Simulation summary

With optB88-vdW, we obtain for an ultrathin sheet of Nb$_2$CS$_2$ (R$\bar{3}$m, No. 166) (3-layer) a near-Fermi-level density of states (DOS, window half-width ≈ 0.2 eV) of 0.309 states/eV per atom.
With r²SCAN, we obtain for the orthorhombic FeB$_4$ (010) surface (film thickness 5.3 Å) (remark: doubtful) a near-Fermi-level density of states (DOS, window half-width ≈ 0.2 eV) of 0.436 states/eV per atom.
Calculations on the (11-20) surface of NiCu (P-6m2) (7.4 Å film) with GGA-PBE yield a near-Fermi-level density of states (DOS, window half-width ≈ 0.2 eV) of 1.248 states/eV per atom.
With PBE+U, we obtain for YCuOTe (P3m1, No. 156) a near-Fermi-level density of states (DOS, window half-width ≈ 0.2 eV) of 0.149 states/eV per atom.
With LDA, we obtain for the FeSi-type CrSi (001) surface (film thickness 9.2 Å) a near-Fermi-level density of states (DOS, window half-width ≈ 0.2 eV) of 1.001 states/eV per atom, a spin polarization around the Fermi energy of 5.35 % and a maximum spin magnetic moment on a single atom of 1.242 μ_B.
With GGA-PBE, we obtain for the (100) surface of RuO2 (P42/mnm) (11.2 Å film) a near-Fermi-level density of states (DOS, window half-width ≈ 0.2 eV) of 0.582 states/eV per atom.
With AM05, we obtain for HfRh$_3$ (Pm$\bar{3}$m, No. 221) a near-Fermi-level density of states (DOS, window half-width ≈ 0.2 eV) of 0.926 states/eV per atom and an average Fermi velocity of 4.138 10⁵ m/s.
Calculations on the NiAs-type IrSn (11$\bar{2}$0) surface (film thickness 6.1 Å) with GGA-PBE (remark: doubtful) yield a near-Fermi-level density of states (DOS, window half-width ≈ 0.2 eV) of 0.797 states/eV per atom.
Calculations on the delta′-Ti$_2$N (001) surface (I4$_1$/amd, No. 141) (film thickness 4.4 Å) with GGA-PBEsol yield a near-Fermi-level density of states (DOS, window half-width ≈ 0.2 eV) of 0.556 states/eV per atom.
With optB88-vdW, we obtain for the RuCoSi$_2$ (100) surface (P2$_1$, No. 4) (film thickness 4.6 Å) a near-Fermi-level density of states (DOS, window half-width ≈ 0.2 eV) of 0.932 states/eV per atom and a maximum spin magnetic moment on a single atom of 0.000 μ_B.
With WC, we obtain for Li2AgSn2 (I41/amd) a near-Fermi-level density of states (DOS, window half-width ≈ 0.2 eV) of 0.244 states/eV per atom.
Calculations on InSbTe$_3$ (R3m, No. 160) with PBE+D3 (remark: doubtful) yield a near-Fermi-level density of states (DOS, window half-width ≈ 0.2 eV) of 0.170 states/eV per atom.